Computed values

AlRe3 in Fm-3m was studied in LDA, where its density of states within about 0.4 eV of the Fermi level equals 0.700 states/eV per atom. In6P3SbAs2 in P31m was studied in HSE06, where its computed band gap equals 0.62 eV. Within vdW-DF-cx, a sheet of GeTiO3 in R-3 (2 layers) is found to have an ionization potential of 5.51 eV. A nanosheet of nickel chromate in C2/m, #12 (thickness 1 layer) was studied in PBE+D3(BJ), where its cleavage energy equals 0.32 J/m2.